Calculated properties

Crystal	Space group	Method	Result
o-LuFeO3	-	r2SCAN+U	O 2p orbital occupancy per atom 5.1; occupied O 2p band center relative to the valence band maximum -2.55 eV
Pd2Ag3Au	Cmmm	r2SCAN meta-GGA	Pd 4d orbital occupancy per atom 9.5; DOS-weighted average of E − E_F over occupied Pd 4d states -1.98 eV; Ag 4d orbital occupancy per atom 9.9; DOS-weighted average of E − E_F over occupied Ag 4d states -4.40 eV; Au 5d orbital occupancy per atom 9.8; DOS-weighted average of E − E_F over occupied Au 5d states -4.10 eV
Sr4PdIr2O9	P1	r2SCAN meta-GGA	Pd 4d orbital occupancy per atom 8.6; occupied Pd 4d band center relative to the valence band maximum -2.75 eV; Ir 5d orbital occupancy per atom 6.7; occupied Ir 5d band center relative to the valence band maximum -4.05 eV; O 2p orbital occupancy per atom 5.1; occupied O 2p band center relative to the valence band maximum -3.86 eV
La3YPt8	R3m	r2SCAN meta-GGA	Pt 5d orbital occupancy per atom 8.9; DOS-weighted average of E − E_F over occupied Pt 5d states -3.58 eV
BaMgGe	P4/nmm	r2SCAN meta-GGA	Ba 5p orbital occupancy per atom 6.0; DOS-weighted average of E − E_F over occupied Ba 5p states -14.17 eV; Ge 4s orbital occupancy per atom 1.7; DOS-weighted average of E − E_F over occupied Ge 4s states -8.02 eV; Ge 4p orbital occupancy per atom 4.4; DOS-weighted average of E − E_F over occupied Ge 4p states -1.76 eV
S2O6I2F2	P2_12_12_1	r2SCAN+rVV10	S 3p orbital occupancy per atom 1.3; occupied S 3p band center relative to the valence band maximum -7.00 eV; I 5p orbital occupancy per atom 4.3; occupied I 5p band center relative to the valence band maximum -1.88 eV; O 2p orbital occupancy per atom 4.8; occupied O 2p band center relative to the valence band maximum -3.68 eV
Ba2NbO3N	Cmcm	r2SCAN meta-GGA	N 2p orbital occupancy per atom 4.2; occupied N 2p band center relative to the valence band maximum -2.12 eV
Mg4AuSn2	Cmmm	r2SCAN meta-GGA	Au 5d orbital occupancy per atom 9.8; DOS-weighted average of E − E_F over occupied Au 5d states -5.01 eV; Sn 5s orbital occupancy per atom 1.8; DOS-weighted average of E − E_F over occupied Sn 5s states -7.20 eV; Sn 5p orbital occupancy per atom 3.7; DOS-weighted average of E − E_F over occupied Sn 5p states -2.53 eV
BaZn2Ga2	P4/nmm	r2SCAN meta-GGA	Ba 5p orbital occupancy per atom 6.0; DOS-weighted average of E − E_F over occupied Ba 5p states -13.28 eV; Zn 3d orbital occupancy per atom 10; DOS-weighted average of E − E_F over occupied Zn 3d states -7.27 eV; Ga 4s orbital occupancy per atom 1.6; DOS-weighted average of E − E_F over occupied Ga 4s states -5.91 eV
Bi2MgSnO6	P2_1/c	r2SCAN meta-GGA	Bi 6s orbital occupancy per atom 1.8; occupied Bi 6s band center relative to the valence band maximum -8.29 eV; Bi 6p orbital occupancy per atom 1.3; occupied Bi 6p band center relative to the valence band maximum -3.79 eV; Sn 5s orbital occupancy per atom 0.6; occupied Sn 5s band center relative to the valence band maximum -6.75 eV
RbPa(PO4)2	P-3	r2SCAN meta-GGA	Rb 4p orbital occupancy per atom 6.0; occupied Rb 4p band center relative to the valence band maximum -8.03 eV; Pa 6d orbital occupancy per atom 1.6; occupied Pa 6d band center relative to the valence band maximum -4.26 eV; Pa 5f orbital occupancy per atom 1.4; occupied Pa 5f band center relative to the valence band maximum -2.73 eV
Tl2PO3	Pbca	r2SCAN meta-GGA	Tl 6s orbital occupancy per atom 1.7; occupied Tl 6s band center relative to the valence band maximum -3.32 eV; Tl 6p orbital occupancy per atom 0.7; occupied Tl 6p band center relative to the valence band maximum -3.42 eV; P 3p orbital occupancy per atom 1.5; occupied P 3p band center relative to the valence band maximum -5.54 eV